DFT results

compound, space group, system, expt., functional, remark, result
Zn2AgMgSe4, "P1, no. 1", -, -, r2SCAN+SOC, doubtful: it includes the strain energy of another functional's geometry, energy relative to the I-42m order -7.829 meV/atom
SnVTa2Se8, "P3m1, no. 156", -, -, r2SCAN+rVV10, -, volume 23.1 Å³/atom
Pt2CuAl4, I4/mmm, -, -, LDA, -, theoretical band gap 0.00 eV
P2S3, "P21/c, no. 14", -, -, r2SCAN, -, theoretical smallest direct gap 2.518 eV
InCd2Ag3Ba3Ge6, "F222, no. 22", -, -, r2SCAN, -, formation energy -0.41 eV/atom
In4TeSeS2, P1, -, -, MS0, doubtful: it includes the strain energy of another functional's geometry, formation energy -0.49 eV/atom
Ga5As2Sb3, I-4m2, +2.4% uniaxial strain along [110], -, MACE-MPA-0+D3(BJ) (machine-learned potential), -, volume 26.4 Å³/atom
La2Pd4GaAl3, P-4m2, -3.6% uniaxial strain along [001], -, PBEsol, -, volume 19.1 Å³/atom
Zn3HgBeTe5, "Imm2, no. 44", -, -, r2SCAN, -, theoretical band gap 1.34 eV
NiPS3, "C2/m, no. 12", -, -, HSEsol, -, magnetic moment 0.00 μB/atom
C16H12N2O8PtS4, "P-1, no. 2", at 2 GPa, -, r2SCAN+D3(BJ), -, longest distance from Pt to its first shell of neighbours 2.304 Å; change in volume -8.786 %
Sn2NiCu3Au2, "Amm2, no. 38", -, -, MACE-MPA-0 (machine-learned potential), -, shear modulus (Hill average) 19.97 GPa; Young's modulus (Hill average) 56.29 GPa; Poisson's ratio (Hill average) 0.409; longitudinal speed of sound in a polycrystal 3.382 km/s; transverse speed of sound in a polycrystal 1.327 km/s; elastic Debye temperature 177.3 K
infinite-layer CuCaO2, -, +5.4% shear strain between [001] and [100], -, HSE06, -, density of states within about 0.2 eV of the Fermi level 0.139 states/eV per atom; energy relative to the unstrained cell 3.848 meV/atom; shear stress 1.962 GPa
Al4NiCo5Ta2, "I4/mmm, no. 139", -, -, OFR2, -, formation energy -0.47 eV/atom
TiTaRe3, Fmm2, at 5 GPa, -, r2SCAN, -, lattice constant a 3.107 Å; lattice constant b 4.493 Å; lattice constant c 21.78 Å; density 17.20 g/cm³; mean distance to the nearest neighbour 2.658 Å; shortest distance from Ta to its first shell of neighbours 2.713 Å
Sn4H8N2S2, "C2/c, no. 15", -, -, r2SCAN+rVV10, -, electron effective mass 0.67 m_e
Cs2SeS2, "Cmc21, no. 36", -1% uniaxial strain along [001], -, SOGGA11, doubtful: it relaxed to a cell whose proportions differ from the given one's by over 8%, "energy relative to the unstrained cell 0.200 meV/atom; uniaxial stress, positive in tension -0.061 GPa"
Cr2Nb3, "P4/mmm, no. 123", -, -, r2SCAN, -, theoretical band gap 0.00 eV
ordered In0.5Al0.5Se, "I-42d, no. 122", at 2 GPa, -, PET-OMAD-S (machine-learned potential), -, volume 24.7 Å³/atom
ScSiIO6, P312, -, -, MS-B86bl, -, hole mass (harmonic mean over directions) 0.760 m_e; median energy of the optical transitions 4.656 eV
ordered Zr0.75Ti0.25S0.5Se1.5, "C2/m, no. 12", -, -, r2SCAN+D3(BJ), -, density 4.947 g/cm³; mean distance to the nearest neighbour 2.589 Å; lattice constant a 13.77 Å; lattice constant b 3.699 Å; lattice constant c 12.82 Å; β of the conventional cell 117.9 °
87R-SiC, "R3m, no. 160", +2.4% biaxial strain in the (0001) plane, -, Tersoff (force field), -, "energy relative to the unstrained cell 20.96 meV/atom; mean in-plane stress, positive in tension 12.93 GPa"
ordered Hf0.5Ti0.5TaO4, "P2/m, no. 10", -, -, PBEsol, -, density of states within about 0.4 eV of the Fermi level 0.392 states/eV per atom; spin polarisation near the Fermi level 39.79 %; largest spin moment on one atom 0.586 μB
Y4La, "Cmmm, no. 65", -, -, rVV10, -, density of states within about 0.2 eV of the Fermi level 1.749 states/eV per atom
ZrP2O6H2, "P-3m1, no. 164", +1.6% biaxial strain in the (0001) plane, -, HSE06+BSE, -, binding energy of the lowest direct exciton 1.113 eV; refractive index at 589 nm with excitons 1.831
AgCo2Nb, "P4/mmm, no. 123", P4/mmm order with 33% unlike pairs, -, PET-OMat-S (machine-learned potential), -, energy relative to the Fm-3m order -59.06 meV/atom
TiWSi2C4, "P3m1, no. 156", P3m1 order with 30% unlike pairs, -, PET-OMAD-S (machine-learned potential), -, formation energy 0.07 eV/atom
Al5Ga2P4As3, "R3m, no. 160", "+1.5% biaxial strain in the (10-10) plane, other dimensions held", -, PBEsol, doubtful, electron effective mass 0.35 m_e
β-HgS, "F-43m, no. 216", -, "a = 5.852 Å (sphalerite, 298 K), density 7.73 g/cm³ (β (black), powder)", r2SCAN, -, lattice constant a 5.938 Å; density 7.380 g/cm³; mean distance to the nearest neighbour 2.571 Å; shortest distance from S to its first shell of neighbours 2.571 Å; longest distance from S to its first shell of neighbours 2.571 Å
Ru4AgIr2, "Imm2, no. 44", -, -, PBEsol, -, formation energy 0.19 eV/atom
ordered CaPd2As1.5Sb0.5, "P-4m2, no. 115", -, -, HSE06, doubtful: it includes the strain energy of another functional's geometry, formation energy -0.83 eV/atom
AuCuSr4Sb2, "P4/mmm, no. 123", -, -, HSE06, -, volume 30.7 Å³/atom